DFT results

With DFT-r2SCAN, we obtain for AgTiF6 in #225 an E_form of -2.72 eV/atom.